First-principles data

## α-cristobalite SiO2(101) surface with 4.9 single silanol groups/nm², reaction Mg-O-H* + LaCp3 → Mg-O-La(C5H5)2* + CpH (next cycle's ligand exchange; following O-H* + MgCp2 → O-Mg(C5H5)* + CpH and then O-Mg(C5H5)* + H2O → O-Mg(OH)* + CpH; the grafted Mg is bonded to two O and one OH of the surface), periodic cell with a 1.63 nm² cross section
HSE06-D3(BJ)//r2SCAN+rVV10 results
remark: r2SCAN+rVV10 missed its lab check on barriers; the reference surface relaxed to a lower form; the starting fragment isn't quite the equation's
Ea (from the adsorbed state): 0.56 eV
energy of the activated complex with the isolated reactants taken as zero: -0.87 eV
reverse activation barrier Ea,r with respect to the adsorbed products: 0.64 eV
largest energy rise from any state to any later state along the reaction coordinate, including product desorption: 0.56 eV

## Ge(111), with one H on each top Ge atom, etch step (*Ge)SiH2Cl + HF(g) + H2O(g) → *GeH + H2O(g) + SiH2ClF(g) (HF breaking the last Si-Ge back bond, with H2O as the proton's relay), 1.25 nm² cell
HSE06-D3(BJ)//r2SCAN+rVV10 results
remark: r2SCAN+rVV10 missed its lab check on barriers
energy barrier from the adsorbed reactants to the transition state: 1.03 eV
transition-state energy minus the sum of the isolated reactant energies: 0.27 eV
reverse activation barrier with respect to the adsorbed final state: 1.45 eV